Ru4V3Sc (space group No. 123) by rMS-RPBEl => density of states within about 0.4 eV of the Fermi energy 1.164 states/eV per atom
ordered Mg2In2.5Ga0.5 (space group No. 2), point defect In_{Mg} (q = 0) (next to 1 Ga, 8 In and 3 Mg), 30-atom supercell by PBEsol => density of states within about 0.4 eV of the Fermi energy 0.394 states/eV per atom
Zr2Hf3Sc (space group No. 189) by MS-PBEl => density of states within about 0.4 eV of the Fermi energy 0.854 states/eV per atom
Sc8Cd3Ag (space group C2/m) by r²SCAN => density of states within about 0.4 eV of the Fermi energy 1.295 states/eV per atom, ΔH_mix relative to Sc2Cd (I4/mmm) and Sc2Ag (I4/mmm) 12.13 meV/atom
Sc5Se4 (space group I4/m), Br substituting for Se, 1 in 12 by r²SCAN => density of states within about 0.4 eV of the Fermi energy 0.814 states/eV per atom
AlGaPdRu (space group No. 216), point defect Ni_{Al}, 25% Ni-doped by HSE06 => density of states within about 0.4 eV of the Fermi energy 0.390 states/eV per atom
ordered TiPdAuIn0.5Al0.5 (space group No. 115), point defect Au_{In} (q = 0), 32-atom supercell by AM05 => density of states within about 0.4 eV of the Fermi energy 0.636 states/eV per atom
PdRh2Ti (space group No. 123), point defect V_{Ti} (q = 0), 32-atom supercell by HSE06 => density of states within about 0.4 eV of the Fermi energy 0.664 states/eV per atom
Ti3Ge (space group No. 139), point defect Al_{Ge}, site fraction 1/9 by MS-B86bl => density of states within about 0.4 eV of the Fermi energy 1.031 states/eV per atom
C15 Co2Ti (space group No. 227), point defect Al_{Co}, site fraction 1/16 by r2SCAN+rVV10 => density of states within about 0.4 eV of the Fermi energy 1.288 states/eV per atom
ZrRhAs (space group Pnma), Cu substituting for Rh, 25% Cu by LAK => density of states within about 0.4 eV of the Fermi energy 0.421 states/eV per atom
In2AgZr (space group No. 123), point defect Ta_{Zr}, site fraction 1/8 by r²SCAN => density of states within about 0.4 eV of the Fermi energy 0.360 states/eV per atom
Rh5MnSe8 (space group No. 119), point defect S_{Se} (next to 4 Rh), site fraction 1/16 by r²SCAN (remark: doubtful) => density of states within about 0.4 eV of the Fermi energy 0.345 states/eV per atom, spin polarisation of the electronic states near the Fermi level 18.72 %, M_tot per cell 4.016 μ_B, maximum local spin moment 4.078 μ_B
ZnMg14Si (space group No. 187), point defect V_{Mg} (q = 0) (next to 10 Mg, 1 Si and 1 Zn), 32-atom supercell by PBEsol => density of states within about 0.4 eV of the Fermi energy 0.410 states/eV per atom
Al2PtRh (space group No. 65), point defect Rh_{Pt} (q = 0), 32-atom supercell by PBEsol => density of states within about 0.4 eV of the Fermi energy 0.305 states/eV per atom
pentavanadium octasulfide (space group No. 12) by r²SCAN (remark: doubtful) => density of states within about 0.4 eV of the Fermi energy 0.422 states/eV per atom, spin polarisation of the electronic states near the Fermi level 69.98 %